Calculated properties

[r2SCAN] Co₂GdSi₂ (I4/mmm), neutral Si vacancy (V_Si), calculated in a cell of 40 atoms: electronic density of states near the Fermi level (within about 0.4 eV) = 0.531 states/eV per atom, spin polarization near E_F = 4.64 %, total magnetization of the cell = 0.169 Bohr magnetons, largest local magnetic moment (spin contribution) = 6.845 Bohr magnetons
[PBEsol] Mn2FeGaC (P4/mmm), neutral Fe vacancy, 30-atom cell: electronic density of states near the Fermi level (within about 0.4 eV) = 0.827 states/eV per atom, spin polarization near E_F = -30.49 %, total magnetization of the cell = 21.15 Bohr magnetons, largest local magnetic moment (spin contribution) = 1.459 Bohr magnetons
[HSE12s] Li2MgIr (P-43m), Cd substituting for Mg (next to 4 Ir, 4 Li and 6 Mg), 1 in 8: electronic density of states near the Fermi level (within about 0.4 eV) = 0.259 states/eV per atom
[PBEsol] Au14AgAl (P4/mmm), neutral Au vacancy (site 1 of 5), 32-atom cell: electronic density of states near the Fermi level (within about 0.4 eV) = 0.300 states/eV per atom
[BEEF-vdW] SnAg₈Sr₃ (Cm), neutral Ag vacancy (V_Ag) (site 1 of 4), calculated in a cell of 36 atoms: electronic density of states near the Fermi level (within about 0.4 eV) = 0.423 states/eV per atom
[HSE12] Co₂CaSi₂N (I4/mmm), O incorporated on the N sublattice (O_N), on 1 of 5 sublattice sites: electronic density of states near the Fermi level (within about 0.4 eV) = 0.319 states/eV per atom
[HISS] GaAlNiIr₂Zr₃Mg (Pm): electronic density of states near the Fermi level (within about 0.4 eV) = 0.429 states/eV per atom
[r2SCAN] Ni₅CoFe₆ (P4/mmm), Ir incorporated on the Co sublattice (Ir_Co), on 1 of 4 sublattice sites: electronic density of states near the Fermi level (within about 0.4 eV) = 0.721 states/eV per atom, spin polarization near E_F = -61.42 %, total magnetization of the cell = 88.02 Bohr magnetons, largest local magnetic moment (spin contribution) = 2.989 Bohr magnetons
[PBEsol] Pt₂SbSe₃ (P-3), As incorporated on the Sb sublattice (As_Sb), on 1 of 6 sublattice sites: electronic density of states near the Fermi level (within about 0.4 eV) = 0.379 states/eV per atom
[rMS-RPBEl] Pt₄Ti₃Si₄ (C2/m), neutral native Pt interstitial (Ptᵢ), calculated in a cell of 33 atoms: electronic density of states near the Fermi level (within about 0.4 eV) = 0.551 states/eV per atom
[PBEsol] IrMgP (P31m), neutral O interstitial defect (Oᵢ), calculated in a cell of 27 atoms: electronic density of states near the Fermi level (within about 0.4 eV) = 0.266 states/eV per atom
[vdW-DF-cx] ZrHfSe₂Te₂ (Pm), neutral antisite Se on the Te sublattice (Se_Te) (site 1 of 4), calculated in a cell of 24 atoms: electronic density of states near the Fermi level (within about 0.4 eV) = 0.199 states/eV per atom
[vdW-DF2] YCo2In (Pmma), Ag substituting for In, 1 in 8: electronic density of states near the Fermi level (within about 0.4 eV) = 1.199 states/eV per atom, spin polarization near E_F = -46.92 %, largest local magnetic moment (spin contribution) = 1.422 Bohr magnetons
[HSEsol] Ir₃Ru (P4/mmm): electronic density of states near the Fermi level (within about 0.4 eV) = 0.719 states/eV per atom
[r2SCAN+rVV10] RhIr₂Cr (P4/mmm), neutral Rh vacancy (V_Rh), calculated in a cell of 32 atoms: electronic density of states near the Fermi level (within about 0.4 eV) = 0.866 states/eV per atom, spin polarization near E_F = 25.84 %, largest local magnetic moment (spin contribution) = 2.540 Bohr magnetons
[PBEsol] MoPdP₂ (P6₃/mmc), neutral antisite P on the Pd sublattice (P_Pd), calculated in a cell of 32 atoms: electronic density of states near the Fermi level (within about 0.4 eV) = 0.395 states/eV per atom
[HSE06] CuGaOs₂LaC (P4mm): electronic density of states near the Fermi level (within about 0.4 eV) = 0.361 states/eV per atom, energy of mixing ΔE_mix (reference states: LaOs₂Ga₂C and LaOs₂Cu₂C, both in space group P4/mmm) = -85.81 meV/atom
[r2SCAN-L] AlCu₃ (P3m1), Ga incorporated on the Al sublattice (Ga_Al) (site 1 of 2), Ga doping level: 12.5% (remark: doubtful: the k-mesh, or the interpolation on it, may be too coarse): electronic density of states near the Fermi level (within about 0.4 eV) = 0.290 states/eV per atom
[LDA] PbTe₂ (I4/mcm): electronic density of states near the Fermi level (within about 0.4 eV) = 0.205 states/eV per atom
[WC] Co₂MoTi₃ (P4/mmm): electronic density of states near the Fermi level (within about 0.4 eV) = 0.946 states/eV per atom
[r2SCAN] Ga₃Ni₂Ru (P4/mmm), Au incorporated on the Ni sublattice (Au_Ni), on 1 of 8 sublattice sites: electronic density of states near the Fermi level (within about 0.4 eV) = 0.393 states/eV per atom
[r2SCAN] Ag12InAl3 (P4/mmm), neutral N interstitial, 32-atom cell: electronic density of states near the Fermi level (within about 0.4 eV) = 0.283 states/eV per atom
[GAM] AgAuPdSc (I-4m2), neutral Pd vacancy (V_Pd), calculated in a cell of 32 atoms: electronic density of states near the Fermi level (within about 0.4 eV) = 0.490 states/eV per atom
[HSE06] ZnPd₄Sr₂P₃ (P-4m2), Cu incorporated on the Pd sublattice (Cu_Pd) (site 1 of 3), on 1 of 16 sublattice sites: electronic density of states near the Fermi level (within about 0.4 eV) = 0.344 states/eV per atom